{"compound": "tetrabasic lead sulfate (O8Pb5S)", "system": "-2% (001) biaxial strain", "method": "HSEsol+SOC", "calculated smallest direct gap [eV]": 3.141}
{"compound": "STe2Zn3", "space_group": "P3m1", "method": "DFT (PBEsol)", "lowest optical phonon at the zone centre (negative if imaginary) [cm⁻¹]": 18.95}
{"compound": "C3Sb2Ta5", "space_group": "R-3m", "method": "optB88-vdW", "remark": "doubtful: it includes the strain energy of another functional's geometry", "formation energy [eV per atom]": -0.35}
{"compound": "Li7N24Nb12", "space_group": "P-1", "system": "constrained to the Li7Nb12O24 lattice", "method": "DFT (PBEsol)", "bulk modulus [GPa]": 126}
{"compound": "CuNi", "space_group": "P3m1", "system": "under 8 GPa pressure", "method": "DFT-LDA", "volume [Å³ per atom]": 10.1}
{"compound": "Mo2Pt2Ta3Ti", "space_group": "I4mm", "method": "PBEsol+DMFT", "calculated band gap [eV]": 0.00}
{"compound": "Sc2GaAl3", "space_group": "R-3m", "method": "DFT (PBEsol)", "bulk modulus [GPa]": 93}
{"compound": "Co4Ga3Mn", "space_group": "P4/mmm", "method": "PET-OMat-S (machine-learned potential)", "bulk modulus [GPa]": 173}
{"compound": "MgLa2O4", "space_group": "Cmce", "system": "on the lattice of MgIn2O4", "method": "DFT (PBEsol)", "hole mass (harmonic mean over directions) [m_e]": 1.464}
{"compound": "ScCsTe2O8", "space_group": "P-3m1", "method": "PBEsol0", "calculated band gap [eV]": 5.47}
{"compound": "O6OsSr2Zn", "space_group": "C2/m", "method": "r2SCAN meta-GGA", "magnetic moment [μB per atom]": 0.20}
{"compound": "TiGaPt10P2", "space_group": "I4/mmm", "method": "PET-MAD-S 1.6 (machine-learned potential)", "volume [Å³ per atom]": 15.2}